First-principles data

Formula; Case; Method; Remark; Lowest resonance frequency in phonon scattering from the phase shifts, including broad resonances [THz]
beta-SiC; Br on the C site, in the q = +1 charge state; PBEsol (partly with r2SCAN force constants) + T-matrix; "not checked against measurements; the defect's scattering is probably a little low; a charged defect's resonance can depend on the cell's size; from a small supercell, whose images affect the defect strongly"; 4.2